Calculations on InAs (F-43m) with Cd replacing 3.12% of the In atoms (5.6×10²⁰ cm⁻³) (neutral dopants in a periodic supercell, lattice constants fixed at the undoped r2SCAN+rVV10 values, without SOC) with LAK on r²SCAN geometries (remark: not checked against measurements) yield an E_V(doped) − E_V(undoped) with the host cores aligned of 0.074 eV, a VBM spectral weight of 98 %, a Cd character at the top of the valence band of 2.1 %, a ΔE_C on doping (host-core aligned) of 0.065 eV, a fraction of spectral weight preserved at the conduction band edge of 99 % and a Cd character of the CBM of 1.1 %.
Calculations on SiGe (F-43m) with 6.25% of the Ge atoms replaced by Sn (1.5×10²¹ cm⁻³) (ordered alloy, periodically repeated neutral dopants, lattice constants fixed at the undoped r2SCAN values, no SOC) with LAK on r²SCAN geometries (remark: not checked against measurements) yield an E_V(doped) − E_V(undoped) with the host cores aligned of 0.049 eV, a VBM spectral weight of 98 %, a Sn character at the top of the valence band of 6.1 %, a ΔE_C on doping (host-core aligned) of 0.006 eV, a fraction of spectral weight preserved at the conduction band edge of 99 % and a Sn character of the CBM of 4.0 %.
Calculations on In-site-doped In2O3 (Ia-3) with [Sb]/([Sb] + [In]) = 3.12% (9.5×10²⁰ cm⁻³) (dopants: neutral and periodic, site neighbors: 6 O, lattice: undoped r2SCAN, site symmetry: -3, SOC: off) with HSE06 on r²SCAN geometries (remark: not checked against measurements; another form is close in energy, and other methods may prefer it; its carriers just fill a band of the ordered array, and might be free in a random alloy) yield an E_V(doped) − E_V(undoped) with the host cores aligned of -0.065 eV, a VBM spectral weight of 94 %, a Sb character at the top of the valence band of 0.1 %, a ΔE_C on doping (host-core aligned) of -0.413 eV, a fraction of spectral weight preserved at the conduction band edge of 93 % and a Sb character of the CBM of 6.0 %.
Calculations on C-substituted Si (Fd-3m, dopant site fraction 3.12%, dopant density 1.5×10²¹ cm⁻³) (regularly spaced neutral dopants, constrained to the pristine r2SCAN cell, no SO coupling) with TASK on r²SCAN geometries (remark: not checked against measurements) yield an E_V(doped) − E_V(undoped) with the host cores aligned of -0.004 eV, a VBM spectral weight of 93 %, a C character at the top of the valence band of 2.9 %, a ΔE_C on doping (host-core aligned) of 0.011 eV, a fraction of spectral weight preserved at the conduction band edge of 93 % and a C character of the CBM of 3.6 %.
Calculations on the P63mc phase of ZnO incorporating 2.6×10²¹ Nb atoms per cm³ in place of 6.25% of its Zn atoms (regularly spaced neutral dopants, constrained to the pristine r2SCAN cell, no SO coupling) with DFT-r2SCAN (remark: not checked against measurements) yield an E_V(doped) − E_V(undoped) with the host cores aligned of -0.012 eV, a VBM spectral weight of 73 %, a Nb character at the top of the valence band of 0.1 %, a valence band edge spin splitting (minority minus majority) of 0.008 eV, a ΔE_C on doping (host-core aligned) of -0.030 eV and a fraction of spectral weight preserved at the conduction band edge of 94 %.
With DFT-r2SCAN, we obtain for Si3Ge (space group P-4m2) with 4.17% of the Si atoms replaced by C (1.5×10²¹ cm⁻³) (ordered alloy, periodic array of neutral dopants, site beside 4 Si, at the undoped r2SCAN lattice, site symmetry -42m, no spin-orbit coupling) (remark: not checked against measurements; another form is close in energy, and other methods may prefer it) an E_V(doped) − E_V(undoped) with the host cores aligned of -0.004 eV, a VBM spectral weight of 93 %, a C character at the top of the valence band of 2.7 %, a ΔE_C on doping (host-core aligned) of -0.047 eV, a fraction of spectral weight preserved at the conduction band edge of 98 % and a C character of the CBM of 0.0 %.
With HSE06 on r²SCAN geometries, we obtain for Y-substituted In2O3 (Ia-3, 6.25% of the In sublattice, dopant concentration 1.9×10²¹ cm⁻³) (dopants: neutral and periodic, site neighbors: 6 O, lattice: undoped r2SCAN, site symmetry: 2, SOC: off) (remark: not checked against measurements; another form is close in energy, and other methods may prefer it) an E_V(doped) − E_V(undoped) with the host cores aligned of -0.033 eV, a VBM spectral weight of 94 %, an Y character at the top of the valence band of 0.3 %, a ΔE_C on doping (host-core aligned) of 0.199 eV, a fraction of spectral weight preserved at the conduction band edge of 93 % and an Y character of the CBM of 1.4 %.
Calculations on P-doped 2H-WS2 (P63/mmc) with 2.08% of S sites substituted (7.7×10²⁰ cm⁻³) (bulk layered structure, periodically repeated neutral impurities, r2SCAN+rVV10 lattice of the pure host, spin-orbit coupling not included) with HSE06 on r²SCAN+rVV10 geometries (remark: not checked against measurements) yield an E_V(doped) − E_V(undoped) with the host cores aligned of 0.164 eV, a VBM spectral weight of 94 %, a P character at the top of the valence band of 3.7 %, a ΔE_C on doping (host-core aligned) of 0.030 eV, a fraction of spectral weight preserved at the conduction band edge of 98 % and a P character of the CBM of 0.2 %.
Calculations on As-doped Si3Ge (P-4m2, 6.25% of Ge sites substituted, 7.5×10²⁰ cm⁻³) (ordered alloy, periodically repeated neutral dopants, lattice constants fixed at the undoped r2SCAN values, no SOC) with DFT-r2SCAN (remark: not checked against measurements) yield an E_V(doped) − E_V(undoped) with the host cores aligned of -0.058 eV, a VBM spectral weight of 99 %, an As character at the top of the valence band of 1.5 %, a ΔE_C on doping (host-core aligned) of -0.110 eV, a fraction of spectral weight preserved at the conduction band edge of 94 % and an As character of the CBM of 5.3 %.
With TASK on r²SCAN geometries, we obtain for InGaZnO4 (R3m) with Ti on 6.25% of the In sites (7.7×10²⁰ cm⁻³) (crystal with Ga and Zn in separate layers, periodic array of neutral dopants, at the undoped r2SCAN lattice, no spin-orbit coupling) (remark: not checked against measurements; dopant states pin the Fermi level, so the carrier count is an estimate) an E_V(doped) − E_V(undoped) with the host cores aligned of 0.010 eV, a VBM spectral weight of 99 %, a Ti character at the top of the valence band of 0.0 %, a ΔE_C on doping (host-core aligned) of 0.009 eV, a fraction of spectral weight preserved at the conduction band edge of 98 % and a Ti character of the CBM of 1.0 %.
With DFT-r2SCAN, we obtain for Sb-doped InGaZnO4 (R3m, 6.25% of Ga sites, 7.7×10²⁰ cm⁻³) (layered Ga/Zn ordering, periodically repeated neutral impurities, r2SCAN lattice of the pure host crystal, spin-orbit coupling not included) (remark: not checked against measurements) an E_V(doped) − E_V(undoped) with the host cores aligned of 0.000 eV, a VBM spectral weight of 98 % and a Sb character at the top of the valence band of 0.1 %.
Calculations on InGaZnO4 (R3m) with Mg on 25% of the Zn sites (3.1×10²¹ cm⁻³) (crystal with Ga and Zn in separate layers, periodic array of neutral dopants, at the undoped r2SCAN lattice, no spin-orbit coupling) with TASK on r²SCAN geometries (remark: not checked against measurements) yield an E_V(doped) − E_V(undoped) with the host cores aligned of -0.188 eV, a VBM spectral weight of 84 %, a Mg character at the top of the valence band of 0.4 %, a ΔE_C on doping (host-core aligned) of 0.101 eV, a fraction of spectral weight preserved at the conduction band edge of 99 % and a Mg character of the CBM of 0.6 %.
With DFT-r2SCAN, we obtain for hydrogen-doped SnO2 (P42/mnm) with [H_O] = 8.6×10²⁰ cm⁻³ (1.56% of that sublattice) (regularly spaced neutral dopants, constrained to the pristine r2SCAN cell, no SO coupling) (remark: not checked against measurements) an E_V(doped) − E_V(undoped) with the host cores aligned of -0.033 eV, a VBM spectral weight of 96 %, a H character at the top of the valence band of 0.0 %, a ΔE_C on doping (host-core aligned) of 0.161 eV, a fraction of spectral weight preserved at the conduction band edge of 95 % and a H character of the CBM of 1.7 %.
Calculations on SnO2 (P42/mnm) with Bi on 6.25% of the Sn sites (1.7×10²¹ cm⁻³) (periodic array of neutral dopants, at the undoped r2SCAN lattice, no spin-orbit coupling) with DFT-r2SCAN (remark: not checked against measurements; its carriers are neither clearly free nor bound) yield an E_V(doped) − E_V(undoped) with the host cores aligned of -0.034 eV, a VBM spectral weight of 99 %, a Bi character at the top of the valence band of 0.0 % and a valence band edge spin splitting (minority minus majority) of 0.021 eV.
Calculations on the P63mc phase of ZnO incorporating 1.2×10²¹ Al atoms per cm³ in place of 2.78% of its Zn atoms (regularly spaced neutral dopants, constrained to the pristine r2SCAN cell, no SO coupling) with HSE06 on r²SCAN geometries (remark: not checked against measurements) yield an E_V(doped) − E_V(undoped) with the host cores aligned of -0.037 eV, a VBM spectral weight of 89 %, an Al character at the top of the valence band of 0.1 %, a ΔE_C on doping (host-core aligned) of -0.165 eV, a fraction of spectral weight preserved at the conduction band edge of 100 % and an Al character of the CBM of 1.0 %.
Calculations on Si3Ge (P-4m2) with Al on 0.694% of the Si sites (2.5×10²⁰ cm⁻³) (ordered alloy, periodic array of neutral dopants, site beside 2 Si and 2 Ge, at the undoped r2SCAN lattice, site symmetry mm2, no spin-orbit coupling) with DFT-r2SCAN (remark: not checked against measurements; another form is close in energy, and other methods may prefer it) yield an E_V(doped) − E_V(undoped) with the host cores aligned of 0.055 eV, a VBM spectral weight of 92 %, an Al character at the top of the valence band of 1.4 %, a ΔE_C on doping (host-core aligned) of 0.018 eV, a fraction of spectral weight preserved at the conduction band edge of 99 % and an Al character of the CBM of 0.3 %.
With DFT-r2SCAN, we obtain for Ge (Fd-3m) with B on 1.56% of the Ge sites (6.8×10²⁰ cm⁻³) (periodic array of neutral dopants, at the undoped r2SCAN lattice, no spin-orbit coupling, conduction band edge taken at L) (remark: not checked against measurements) an E_V(doped) − E_V(undoped) with the host cores aligned of 0.048 eV, a VBM spectral weight of 99 %, a B character at the top of the valence band of 1.2 %, a ΔE_C on doping (host-core aligned) of 0.021 eV, a fraction of spectral weight preserved at the conduction band edge of 99 % and a B character of the CBM of 0.6 %.
With HSE06 on r²SCAN geometries, we obtain for R3m-phase InGaZnO4 doped on the In site at La/(La + In) = 25 at.% (3.1×10²¹ La atoms/cm³) (layered Ga/Zn ordering, periodically repeated neutral impurities, r2SCAN lattice of the pure host crystal, spin-orbit coupling not included) (remark: not checked against measurements) an E_V(doped) − E_V(undoped) with the host cores aligned of -0.009 eV, a VBM spectral weight of 94 %, a La character at the top of the valence band of 0.5 %, a ΔE_C on doping (host-core aligned) of 0.325 eV, a fraction of spectral weight preserved at the conduction band edge of 88 % and a La character of the CBM of 0.7 %.
With LAK on r²SCAN geometries, we obtain for Te-doped Si (Fd-3m, 3.9×10²⁰ cm⁻³, 0.781 at.% substitutional Te) (regularly spaced neutral dopants, constrained to the pristine r2SCAN cell, no SO coupling) (remark: not checked against measurements) an E_V(doped) − E_V(undoped) with the host cores aligned of -0.040 eV, a VBM spectral weight of 99 %, a Te character at the top of the valence band of 1.1 %, a ΔE_C on doping (host-core aligned) of -0.125 eV, a fraction of spectral weight preserved at the conduction band edge of 78 % and a Te character of the CBM of 8.8 %.
Calculations on 2H-MoTe2 (P63/mmc) with Ta on 3.12% of the Mo sites (4.1×10²⁰ cm⁻³) (bulk layered crystal, periodic array of neutral dopants, at the undoped r2SCAN+rVV10 lattice, no spin-orbit coupling) with LAK on r²SCAN+rVV10 geometries (remark: not checked against measurements) yield an E_V(doped) − E_V(undoped) with the host cores aligned of 0.040 eV, a VBM spectral weight of 95 %, a Ta character at the top of the valence band of 2.4 %, a ΔE_C on doping (host-core aligned) of 0.021 eV, a fraction of spectral weight preserved at the conduction band edge of 98 % and a Ta character of the CBM of 0.7 %.
Calculations on B-doped Si (Fd-3m, 9.2×10²⁰ cm⁻³, 1.85 at.% substitutional B) (regularly spaced neutral dopants, constrained to the pristine r2SCAN cell, no SO coupling) with LAK on r²SCAN geometries (remark: not checked against measurements) yield an E_V(doped) − E_V(undoped) with the host cores aligned of 0.096 eV, a VBM spectral weight of 99 %, a B character at the top of the valence band of 2.6 %, a ΔE_C on doping (host-core aligned) of 0.082 eV, a fraction of spectral weight preserved at the conduction band edge of 99 % and a B character of the CBM of 0.6 %.
Calculations on SiGe (F-43m) with Sb replacing 1.56% of the Si atoms (3.7×10²⁰ cm⁻³) (ordered alloy, periodically repeated neutral dopants, lattice constants fixed at the undoped r2SCAN values, no SOC) with TASK on r²SCAN geometries (remark: not checked against measurements) yield an E_V(doped) − E_V(undoped) with the host cores aligned of -0.022 eV, a VBM spectral weight of 100 %, a Sb character at the top of the valence band of 1.2 %, a ΔE_C on doping (host-core aligned) of -0.043 eV, a fraction of spectral weight preserved at the conduction band edge of 99 % and a Sb character of the CBM of 2.8 %.
Calculations on Al-doped InGaZnO4 (R3m, 6.25% of Zn sites, 7.7×10²⁰ cm⁻³) (layered Ga/Zn ordering, periodically repeated neutral impurities, r2SCAN lattice of the pure host crystal, spin-orbit coupling not included) with TASK on r²SCAN geometries (remark: not checked against measurements) yield an E_V(doped) − E_V(undoped) with the host cores aligned of -0.062 eV, a VBM spectral weight of 85 %, an Al character at the top of the valence band of 0.1 %, a ΔE_C on doping (host-core aligned) of -0.051 eV, a fraction of spectral weight preserved at the conduction band edge of 100 % and an Al character of the CBM of 0.3 %.
With HSE06 on r²SCAN geometries, we obtain for R3m-phase InGaZnO4 doped on the Ga site at Zr/(Zr + Ga) = 11.1 at.% (1.4×10²¹ Zr atoms/cm³) (layered Ga/Zn ordering, periodically repeated neutral impurities, r2SCAN lattice of the pure host crystal, spin-orbit coupling not included) (remark: not checked against measurements) an E_V(doped) − E_V(undoped) with the host cores aligned of -0.052 eV, a VBM spectral weight of 95 %, a Zr character at the top of the valence band of 0.2 %, a ΔE_C on doping (host-core aligned) of -0.079 eV, a fraction of spectral weight preserved at the conduction band edge of 96 % and a Zr character of the CBM of 0.9 %.